First-principles data

LaRhNiP2 in P4/nmm / PET-OMat-S (machine-learned potential) / elastic constant C44 98.50 GPa / Poisson's ratio (Hill average) 0.273 / longitudinal speed of sound in a polycrystal 5.688 km/s / transverse speed of sound in a polycrystal 3.179 km/s / elastic Debye temperature 417.0 K
ordered Sn0.25Ge0.75(010) surface in Imm2, H-terminated 20.5 Å slab / LDA / density of states within about 0.2 eV of the Fermi level 0.038 states/eV per atom
AmCl3(0001) surface in P63/m, 4.1 Å slab / HSE03 (remark: doubtful) / theoretical band gap 2.36 eV
Rb2Se2O7 in C2/c, Cl substituting for O (site 1 of 4), 1 in 28 / r2SCAN / net spin moment of the cell 1 μB / largest spin moment on one atom 0.232 μB
Ni3Fe5 in Cmmm / r2SCAN (remark: doubtful: it relaxed to a cell whose proportions differ from the given one's by over 8%) / formation energy -0.04 eV per atom
Y5Ga2Ge2 in Cm / N12 (remark: doubtful: it includes the strain energy of another functional's geometry) / formation energy -0.76 eV per atom
TiTa3Co8 in P-4m2, substitutional Sn on the Ta site (next to 12 Co and 4 Ta), site fraction 1/6 / r2SCAN / substitution energy 0.47 eV
La2CoAlO6(11-20) surface in R-3, 5.4 Å slab / HISS / largest spin moment on one atom 3.122 μB
In2Ga2BAs5 in I-4m2, (100) surface, 4.0 Å film / HISS / theoretical band gap 1.47 eV
BaMg4Ge3 in P4/mmm, neutral antisite Mg on the Ge sublattice (8-fold site), 32-atom simulation cell / r2SCAN / mean outward shift of the defect site's first shell of neighbours 0.061 Å / largest shift of a host atom 0.092 Å
ordered Mg0.5Zn0.5O(100) surface in P4/nmm, 9.0 Å slab / LDA / electron affinity 4.29 eV
CaO3 in Aea2 / PBEsol / theoretical band gap 2.28 eV
Ta4V2C3 in P3m1, neutral C vacancy (site 2 of 3), 36-atom cell, from the pure elements / r2SCAN / formation energy 3.31 eV
Nb6CP2 in C2/m / SevenNet-l3i5 (machine-learned potential) / formation energy -0.72 eV per atom
HfNbIn in I4mm / PBEsol / formation energy -0.05 eV per atom
In3Ga4P6As in Imm2, substitutional S on the P site (site 3 of 6), site fraction 1/12 / LDA (remark: doubtful: it includes the strain energy of another functional's geometry) / substitution energy 0.16 eV